Within PBEsol, the band of the O-H stretch of OH bonded to Si (one mode per cell) at the reacting site before the step O-SiMe3* + AlMe3 → O-AlMe2* + SiMe4 (earlier: SiMe3(NMe2) binds at O-H and loses NMe2 as HNMe2) on α-cristobalite SiO2(101) with 4.9 single silanols per nm² (1.6 nm² cell) (remark: not checked against measurements) is found to have an infrared intensity (per cell, field normal to the surface) of 32 km/mol.
The band of the wag of SiH2 bonded to C and Si (mixed with the umbrella of SiH3 bonded to Si; one mode per cell) at the reacting site after the step Si2H6(g) → Si2H5* + H* (at the two atoms of one dimer (bare Si and bare C)) on clean 2×1-reconstructed Si(001) surface (2.4 nm² cell) was studied in r2SCAN+rVV10 (remark: not checked against measurements; the product may have lower forms), where its infrared intensity (per cell, field normal to the surface) equals 22 km/mol.
Within PBEsol, the band of the rock of CH3 bonded to N (the 2nd highest in wavenumber of 3 such; 2 modes per cell) at the reacting site after the step SiMe3(NMe2) → SiMe3* + NMe2* on bare β-Si3N4(0001) (1.5 nm² cell) (remark: not checked against measurements; the product may have lower forms) is found to have an infrared intensity (per cell, field normal to the surface) of 0.1 km/mol.
The band of the scissor of CH2 bonded to two C (mixed with the antisymmetric deformation of CH3 bonded to C; one mode per cell) at the reacting site after the step O-H* + Si(nPr)Cl3 → O-Si(nPr)Cl2* + HCl on hydroxylated monoclinic HfO2(-111), with 2.3 terminal OH and 2.3 bridging OH per nm² (1.3 nm² cell) was studied in rev-vdW-DF2 (remark: not checked against measurements; the product may have lower forms), where its infrared intensity (per cell, field normal to the surface) equals 0.3 km/mol.
Within rev-vdW-DF2, the band of the bend of CH bonded to two C and Ru (mixed with the C-C stretch of CH bonded to two C and Ru; the 5th highest in wavenumber of 7 such; one mode per cell) at the reacting site after the step RuCp2 → Ru(C5H5)* + C5H5* on pristine Ru(0001) slab (1.0 nm² cell) (remark: not checked against measurements; the product may have lower forms) is found to have an infrared intensity (per cell, field normal to the surface) of 0.0 km/mol.
Within PBEsol, the band of the in-plane vibration of H bonded to three Mo (mixed with the up-and-down vibration of H bonded to three Mo; 2 modes per cell) at the reacting site after the step BH3 → BH2* + H* on pristine Mo(110) slab (1.1 nm² cell) (remark: not checked against measurements; the product may have lower forms) is found to have an infrared intensity (per cell, field normal to the surface) of 0.3 km/mol.
Within PBEsol, the band of the skeletal bend at N bonded to two C, Ge and Hf (mixed with the Ge-N stretch of N bonded to two C, Ge and Hf; skeletal bend at Hf bonded to two Ge and three N; the 2nd highest in wavenumber of 3 such; 3 modes per cell) at the reacting site after the step Hf(NEtMe)4 → Hf(NEtMe)3* + NEtMe* on clean germanium (100) surface with p(2×2) dimer buckling (1.3 nm² cell) (remark: not checked against measurements; another conformer than in r2SCAN+rVV10; the product may have lower forms) is found to have an infrared intensity (per cell, field normal to the surface) of 7.8 km/mol.
Within PBEsol, the band of the Ti-Cl stretch of Cl bonded to Ti (mixed with the Ti-O stretch of OH bonded to Ga and Ti; the higher in wavenumber of 2 such; one mode per cell) at the reacting site after the step O-H* + TiCl4 → O-TiCl3* + HCl on a-InGaZnO₄ (6.9 OH/nm²) (1.2 nm² cell) (remark: not checked against measurements; one small patch, and a learned potential made the glass; the product may have lower forms) is found to have an infrared intensity (per cell, field normal to the surface) of 12 km/mol.